DFT results

[transition-state theory on RPBE//r2SCAN+rVV10] α-cristobalite SiO2(101) with 4.9 single silanols per nm², reaction O-SiMeCl2* + NH3 → O-SiMeCl(NH2)* + HCl (co-reactant's ligand exchange; following O-H* + SiMeCl3 → O-SiMeCl2* + HCl; the grafted Si is bonded to one O of the surface), 1.63 nm² cell (remark: r2SCAN+rVV10 missed its lab check on barriers): log10(k_f/s⁻¹) at 300 °C starting from the adsorbed pre-reaction complex = 1.4, log10(k_f/s⁻¹) at 400 °C starting from the adsorbed pre-reaction complex = 2.8